Calculated properties

compound, system, method, remark, result
clean Ru(0001), "reaction Hf(MeCp)2Me(OMe) → Hf(MeCp)2(OMe)* + Me* (Hf(MeCp)2Me(OMe) = methoxo(methyl)bis(methylcyclopentadienyl)hafnium) at a full inhibitor layer of bis(dimethylamino)dimethylsilane (bound by SiMe2(NMe2)2 → SiC6H17N2* + ½ H2; 1.9 per nm²), cell footprint 1.57 nm², gas pressure set to 10 Pa", transition-state theory on optB88-vdW//r2SCAN+rVV10, "not checked against measurements; a product has no bond to the surface, and might desorb; an unconfirmed saddle; the inhibitors move aside, over an unknown barrier; the product can fall back, so it assumes a further step that takes 1 s; with estimated vibrations", "log₁₀ of the net reaction rate per surface site (s⁻¹) at 150 °C, side reactions ignored -18.4; log₁₀ of the net reaction rate per surface site (s⁻¹) at 250 °C, side reactions ignored -18.3; log₁₀ of the net reaction rate per surface site (s⁻¹) at 350 °C, side reactions ignored -18.2"
F_O in low-density a-InGaZnO4 (5.53 g/cm³), "oxygen position formerly bound to gallium (1.85 Å) and zinc (1.87, 1.97 Å), electron chemical potential at the CBM, atomic references ½F2 and ½O2", HSE06 (relaxed in HSE06), a learned potential made the glass; not checked against measurements; one site in one model; the glass itself moved as HSE06 relaxed it, "defect formation energy, q = +1 -1.33 eV"
methylated amorphous SiO2 with 2.8 Si-CH3/nm² and 1.4 OH/nm² (model of SiOCH), "reaction O-H* + Si3H8 → O-SiH(SiH3)2* + H2, cell footprint 1.45 nm², gas pressure set to 10 Pa", transition-state theory on optB88-vdW//r2SCAN+rVV10, r2SCAN+rVV10 missed its lab check on sticking probabilities; one patch of a glass that a learned potential made; the slab may have a lower form, "Arrhenius activation energy at 250 °C, relative to the adsorbed state 1.52 eV; log k (base 10, k in s⁻¹) for the surface reaction from the adsorbed state at 250 °C -2.7; decadic logarithm of the reverse reaction rate constant, k in s⁻¹, at 250 °C -10.6; log10 γ (γ = reaction probability per collision) at 250 °C -13.6"
the reaction CH2CH* → C2H2* + H* on Mo(110), -, harmonic transition-state theory on optB88-vdW//rev-vdW-DF2, the same calculation in rev-vdW-DF2 missed its lab check on barriers; the saddle is mainly another motion than the bond's breaking, "base-10 logarithm of the forward reaction rate constant in s⁻¹ at 200 °C 12.1; base-10 logarithm of the forward reaction rate constant in s⁻¹ at 300 °C 12.2; base-10 logarithm of the forward reaction rate constant in s⁻¹ at 400 °C 12.3; 300 °C reverse rate constant per site at unit coverages, log10(k/s⁻¹) 2.2"
reaction CCHCHC* → CHCHC* + C* on Si-terminated C54-TiSi2(111), -, optB88-vdW//rev-vdW-DF2, the same calculation in rev-vdW-DF2 missed its lab check; the surface itself rearranges; a much lower path may exist, "intrinsic activation energy of the surface step, from the adsorbed reactant 1.19 eV"
O vacancy with added H near the amorphous Al2O3/amorphous In3GaZn2O8 interface, "0.6 Å deep in a-In3GaZn2O8, measured from interface 2", r2SCAN, one site in one model; shallow levels aren't counted; the passivant doesn't stay bonded at the defect, most stable defect charge state with the Fermi energy at the amorphous In3GaZn2O8 valence-band edge 3 e; equilibrium charge state at EF = EC in a-In3GaZn2O8 1 e
"near-interfacial V_O in an amorphous Al2O3/InGaZnO4 bilayer, both layers amorphous", "site with 2 In and 2 Zn neighbors in amorphous InGaZnO4, 1.6 Å away from interface 2, electron chemical potential at the a-InGaZnO4 VBM, with respect to O2 molecules", r2SCAN, one site in one model; includes a wider rearrangement of the stack; not checked against measurements, formation energy (q = +1) 2.40 eV
CuAu-I GaAlAs2, "Ge atom occupying an Al lattice site (Ge_Al), atomically ordered alloy", r2SCAN, this charge state isn't settled, Ge–As nearest-neighbour bond length for charge 0 2.53 Å; displacement of Ge from the lattice site in charge state 0 0.03 Å